Computed values

Formula, Symmetry, Case, Functional, Remark, Result
Cd4MgZnSe5Te, "Cm, monoclinic", biaxially strained by -1% in the (001) plane, DFT-HSE06, -, lattice parameter along the a axis 15.86 Å; cell length b 4.274 Å; lattice constant c 10.41 Å; density ρ 5.184 g/cc; average nearest-neighbor distance ⟨d_NN⟩ 2.584 Å; shortest bond length from Se to its first coordination sphere 2.489 Å
Ta4Nb3, "P6/mmm, hexagonal", biaxially strained by -2.4% in the (0001) plane, MACE-MPA-0 (machine-learned potential), -, "energy difference ΔE with respect to the unstrained lattice 26.69 meV atom⁻¹; average in-plane normal stress (+ tensile, − compressive) -10.18 GPa"
Rb3KSe2, P-4m2, -, WC, -, calculated minimum vertical band gap 2.058 eV
Heusler Co2MnSb, Fm-3m, -, DFT-HSE06, without LO-TO splitting, maximum zone-center phonon frequency (no LO-TO splitting) 237 cm-1